{"compound": "PrAl2Si2", "space_group": "P-3m1", "system": "(10-11) surface, 6.4 Å film", "method": "PBEsol+SOC", "surface energy [J/m2]": 0.91}
{"compound": "Zr2TiSi2", "space_group": "P4/mbm", "system": "(100) surface, 13.6 Å film", "method": "HSE06", "remark": "doubtful: it includes the strain energy of another functional's geometry", "surface energy [J/m2]": 2.51}
{"compound": "CsHO", "space_group": "Pnma", "system": "(100) surface, 6.6 Å film", "method": "SevenNet-l3i5 (machine-learned potential)", "surface energy [J/m2]": 0.14}
{"compound": "MgRhY(001) slab", "space_group": "Pnma, orthorhombic", "system": "thickness t = 12.7 Å", "method": "TM", "remark": "doubtful: it includes the strain energy of another functional's geometry", "surface energy [J/m2]": 1.49}
{"compound": "GeSc4Te4(110) slab", "space_group": "C2/m, monoclinic", "system": "thickness t = 15.1 Å", "method": "r2SCAN", "surface energy [J/m2]": 1.02}
{"compound": "LiMnF4", "space_group": "P21/c", "system": "(110) surface, 8.5 Å film", "method": "PBEsol", "surface energy [J/m2]": 0.62}
{"compound": "SrCa2Pd2", "space_group": "P4/mbm", "system": "(100) surface, 3.9 Å film", "method": "PBEsol", "surface energy [J/m2]": 0.70}
{"compound": "BaLaTe2", "space_group": "R-3m", "system": "(11-20) surface, 9.3 Å film", "method": "MACE-MPA-0 (machine-learned potential)", "surface energy [J/m2]": 0.57}
{"compound": "Mg2Rh2Zn(100) slab", "space_group": "P4/mbm, tetragonal", "system": "thickness t = 12.9 Å", "method": "BEEF-vdW", "remark": "doubtful: it includes the strain energy of another functional's geometry", "surface energy [J/m2]": 1.57}
{"compound": "CaPdBi", "space_group": "Pnma", "system": "(100) surface, 7.4 Å film", "method": "r2SCAN+SOC", "remark": "doubtful: it includes the strain energy of another functional's geometry", "surface energy [J/m2]": 0.86}
{"compound": "AgIn5", "space_group": "Cmmm", "system": "(010) surface, 13.1 Å film", "method": "MACE-MPA-0 (machine-learned potential)", "surface energy [J/m2]": 0.32}
{"compound": "MgPd2Zr(110) slab", "space_group": "P4/mmm, tetragonal", "system": "thickness t = 6.8 Å", "method": "HSE06", "remark": "doubtful: it includes the strain energy of another functional's geometry", "surface energy [J/m2]": 1.24}
{"compound": "CCa2GaNi2(100) slab", "space_group": "Immm, orthorhombic", "system": "thickness t = 4.0 Å", "method": "r2SCAN+rVV10", "surface energy [J/m2]": 1.46}
{"compound": "CoFe2Ni3(010) slab", "space_group": "Cmmm, orthorhombic", "system": "thickness t = 20.9 Å", "method": "MACE-MPA-0 (machine-learned potential)", "surface energy [J/m2]": 2.60}
{"compound": "chalcopyrite MgSb2Sn(110) slab", "system": "thickness t = 4.6 Å", "method": "r2SCAN", "surface energy [J/m2]": 0.44}
{"compound": "PPdSc(10-10) slab", "space_group": "P-62m, hexagonal", "system": "thickness t = 11.3 Å", "method": "PET-OMAD-S (machine-learned potential)", "surface energy [J/m2]": 1.71}
{"compound": "Pt2CuGa", "space_group": "I4/mmm", "system": "(100) surface, 7.9 Å film", "method": "HSE06", "remark": "doubtful: it includes the strain energy of another functional's geometry", "surface energy [J/m2]": 1.78}
{"compound": "CaGaPt(11-20) slab", "space_group": "P-6m2, hexagonal", "system": "thickness t = 6.4 Å", "method": "r2SCAN", "surface energy [J/m2]": 1.15}
{"compound": "B2Ta2W(100) slab", "space_group": "P4/mbm, tetragonal", "system": "thickness t = 18.2 Å", "method": "HSE06", "remark": "doubtful: it includes the strain energy of another functional's geometry", "surface energy [J/m2]": 4.12}
{"compound": "Hg2S5Zn3(100) slab", "space_group": "Imm2, orthorhombic", "system": "thickness t = 3.9 Å", "method": "HISS+SOC", "remark": "doubtful: it includes the strain energy of another functional's geometry", "surface energy [J/m2]": 0.29}
{"compound": "AsB4PSb2(11-20) slab", "space_group": "R3m, rhombohedral", "system": "thickness t = 3.5 Å", "method": "PET-MAD-S 1.6 (machine-learned potential)", "surface energy [J/m2]": 1.00}
{"compound": "AlFe2(0001) slab", "space_group": "P-3m1, trigonal", "system": "thickness t = 10.2 Å", "method": "LDA", "surface energy [J/m2]": 3.18}
{"compound": "BaGe2Mg2(100) slab", "space_group": "I4/mmm, tetragonal", "system": "thickness t = 4.6 Å", "method": "HSE03+SOC", "remark": "doubtful: it includes the strain energy of another functional's geometry", "surface energy [J/m2]": 0.78}
{"compound": "YNiSiN", "space_group": "P4/nmm", "system": "(100) surface, 9.0 Å film", "method": "LDA", "remark": "doubtful: it includes the strain energy of another functional's geometry", "surface energy [J/m2]": 1.97}
{"compound": "Cu3Pt4W(100) slab", "space_group": "I4/mmm, tetragonal", "system": "thickness t = 5.8 Å", "method": "BEEF-vdW", "remark": "doubtful: it includes the strain energy of another functional's geometry", "surface energy [J/m2]": 1.97}
{"compound": "Ag5BiTe6", "space_group": "C2/m", "system": "(010) surface, 12.4 Å film", "method": "r2SCAN", "surface energy [J/m2]": 0.42}
{"compound": "cadmium germanium nitride(010) slab", "space_group": "Pna21, orthorhombic", "system": "thickness t = 6.9 Å", "method": "r2SCAN+SOC", "remark": "doubtful: it includes the strain energy of another functional's geometry", "surface energy [J/m2]": 1.60}
{"compound": "CoMo5Ta6(001) slab", "space_group": "Immm, orthorhombic", "system": "thickness t = 20.2 Å", "method": "EAM (force field)", "surface energy [J/m2]": 2.22}
{"compound": "Fe2IrRh6(001) slab", "space_group": "C2/m, monoclinic", "system": "thickness t = 12.9 Å", "method": "BEEF-vdW", "remark": "doubtful: it includes the strain energy of another functional's geometry", "surface energy [J/m2]": 2.06}
{"compound": "Nb2Ru3Ti(10-10) slab", "space_group": "P-3m1, trigonal", "system": "thickness t = 7.6 Å", "method": "r2SCAN+SOC", "surface energy [J/m2]": 2.43}
{"compound": "Al2CoIr(110) slab", "space_group": "P4/mmm, tetragonal", "system": "thickness t = 10.3 Å", "method": "SevenNet-0 (machine-learned potential)", "surface energy [J/m2]": 2.05}
{"compound": "BiGaGe2(110) slab", "space_group": "I-42d, tetragonal", "system": "thickness t = 6.4 Å", "method": "WC", "remark": "doubtful: it includes the strain energy of another functional's geometry", "surface energy [J/m2]": 0.60}